crystal; case; theory; remark; La segregation energy with respect to the middle of the slab (negative values favour segregation) [eV per La]
free-standing (010) slab of polar orthorhombic (Pca21) Hf0.5Zr0.5O2 with 6 cation layers; polar axis c, Hf and Zr in alternate planes, 2×1 cell, bare, doped with 1 La for Hf and 1 interstitial H per 53 Å² cell, dopants in the second cation layer; r2SCAN+rVV10; "this method missed its lab check; the doped film is only metastable with the dopants in the middle; includes a lasting rearrangement of the host with the dopants in the middle"; -0.469